Simulation summary

polar o-phase of HfO2 (Pca2₁), -2% biaxial strain relative to the polar phase's (111) plane, lowest-energy orientation for this phase / r²SCAN+rVV10 / cell volume divided by the number of cation sites: 32.32 Å³ / σ_in-plane, mean (+ tensile, − compressive): -9.1 GPa
wurtzite Al0.67Sc0.33N with B on 2.08% of the cation sites, stress-free, one quasi-random Al31Sc16BN48 cell / r²SCAN+rVV10 / cell volume divided by the number of cation sites: 22.85 Å³ / c/a: 1.520 / u_avg (wurtzite internal parameter): 0.3963
wurtzite AlN with compensating vacancies on 4.17% of the cation sites and compensating vacancies on 4.17% of the N sites, stress-free, Al46N46 cell, uniform polarization reversal through the layered hexagonal structure / r²SCAN+rVV10 / saddle-point volume per cation site: 19.70 Å³ / c/a ratio at the transition state: 1.300 / calculated band gap (at the transition state): 1.92 eV
wurtzite-type AlN with zinc substituted on 25% and tantalum on 12.5% of the cation sites, stress-free, single Al30Zn12Ta6N48 special quasirandom structure, lowest-barrier path found without constraints for polarization reversal in 48 formula units / r²SCAN+rVV10 / saddle-point volume per cation site: 22.74 Å³ / c/a ratio at the transition state: 1.606 / calculated band gap (at the transition state): 1.65 eV
La-doped polar orthorhombic HfO2 (Pca2₁) with La on 6.25% of cation sites and charge-compensating vacancies on 1.56% of O sites, (111) epitaxial film, 0% biaxial strain, alloy modeled by one Hf30La2O63 SQS / r²SCAN+rVV10 / cell volume divided by the number of cation sites: 33.81 Å³ / average anion off-centering along the polar direction, relative to the fluorite sites: 0.277 angstrom / σ_in-plane, mean (+ tensile, − compressive): 0.2 GPa
Ca/Ti co-doped rocksalt AlN with 12.5% Ca and 12.5% Ti on the cation sites, 0 GPa, Al36Ca6Ti6N48 quasirandom supercell, single configuration / r²SCAN+rVV10 / cell volume divided by the number of cation sites: 18.29 Å³
Gd-doped polar orthorhombic ZrO2 (Pca2₁) with Gd on 6.25% of cation sites and charge-compensating vacancies on 1.56% of O sites, epitaxial constraint: polar phase (001), biaxial strain 0%, orientation of lowest energy for this phase, 1 SQS, Zr30Gd2O63 / r²SCAN+rVV10 / cell volume divided by the number of cation sites: 34.40 Å³ / σ_in-plane, mean (+ tensile, − compressive): 0.0 GPa
polar Pca2₁ phase of Hf0.5Zr0.5O2 with 6.25 cat.% Ti, (001) epitaxial film, +2% biaxial strain, alloy modeled by one Hf15Zr15Ti2O64 SQS / r²SCAN+rVV10 / cell volume divided by the number of cation sites: 34.23 Å³ / average anion off-centering along the polar direction, relative to the fluorite sites: 0.244 angstrom / σ_in-plane, mean (+ tensile, − compressive): 7.3 GPa
cation–anion codoped Pca2₁ ZrO2 (Ga on 12.5% of cation sites, F on 6.25% of anion sites), zero pressure, single Zr28Ga4O60F4 SQS realization, uniform (no nucleation or domain walls) switching via Pbcm with through-plane O displacement past the cations / r²SCAN+rVV10 / saddle-point volume per cation site: 32.78 Å³ / calculated band gap (at the transition state): 4.25 eV
polar orthorhombic (Pca21) HfO2 with Ce on 6.25% of the cation sites, (001) film at +2% biaxial strain, one quasi-random Hf30Ce2O64 cell / r²SCAN+rVV10 / cell volume divided by the number of cation sites: 34.56 Å³ / average anion off-centering along the polar direction, relative to the fluorite sites: 0.259 angstrom / σ_in-plane, mean (+ tensile, − compressive): 8.5 GPa
wurtzite AlN with 16.7% Lu on the cation sublattice, (0001) film biaxially strained by +1%, one Al40Lu8N48 SQS, P reversal in 48 f.u., lowest path found, path unconstrained / r²SCAN+rVV10 / saddle-point volume per cation site: 22.89 Å³ / c/a ratio at the transition state: 1.555 / calculated band gap (at the transition state): 3.54 eV
polar orthorhombic HfO2 (space group Pca2_1) with 6.25% of the cations replaced by La and 3.12% by Mo, 0 GPa, Hf29La2MoO64 quasirandom supercell, single configuration / r²SCAN+rVV10 / cell volume divided by the number of cation sites: 33.86 Å³ / average anion off-centering along the polar direction, relative to the fluorite sites: 0.278 angstrom